{"formula": "Ga2YSc2N5", "sg": "#160", "xc": "PBEsol", "hole mass (harmonic mean over directions) [m_e]": 0.642}
{"formula": "ordered Na0.75Li0.25I", "sg": "#215", "xc": "PBEsol", "remark": "doubtful", "hole mass (harmonic mean over directions) [m_e]": 1.283}
{"formula": "ordered In0.375Ga0.25Al0.375N", "sg": "#6", "xc": "LDA", "hole mass (harmonic mean over directions) [m_e]": 0.456}
{"formula": "Hf3GeO8", "sg": "Amm2", "xc": "PBEsol", "remark": "doubtful", "hole mass (harmonic mean over directions) [m_e]": 1.578}